Simulation summary

[PET-OMAD-S (machine-learned potential)] Ta₅NbSb₂ (#115), +2% (001) biaxial strain: E_strain = 15.82 meV atom⁻¹, average in-plane normal stress (+ tensile, − compressive) = 6.862 GPa
[DFT (LDA)] stishovite (SiO₂), +2.4% shear, axes [100] and [001]: E_strain = 3.499 meV atom⁻¹, shear stress σs = 6.041 GPa
[DFT (PBE)] Mg₂SnBr₆, 2D form, biaxial strain ε∥ = +1.5%: E_strain = 2.100 meV atom⁻¹, mean in-plane 2D stress (positive = tensile) = 0.487 N/m
[PBE+D3] AlSb, (001) plane strained biaxially by +3%, remaining dimensions unchanged: E_strain = 18.67 meV atom⁻¹, average in-plane normal stress (+ tensile, − compressive) = 3.160 GPa
[DFT (PBE)] Cu₂InAlO₄ (#12), uniaxial [100] strain of -0.5%: E_strain = 0.260 meV atom⁻¹, uniaxial stress (tension positive) = -1.340 GPa
[PET-OMAD-S+D3(BJ) (machine-learned potential)] MgZn₃O₄ (#156), uniaxial [11̄00] strain of -1.6%: E_strain = 1.048 meV atom⁻¹, uniaxial stress (tension positive) = -1.755 GPa
[DFT (PBE)] Cd2Hg2S3Se (P3m1), +1% biaxial strain in the (10-10) plane: E_strain = 1.109 meV atom⁻¹, average in-plane normal stress (+ tensile, − compressive) = 0.670 GPa
[PBEsol+D3(BJ)] InAlP₂ (#115), uniaxial [001] strain of -0.5%: E_strain = 0.116 meV atom⁻¹, uniaxial stress (tension positive) = -0.320 GPa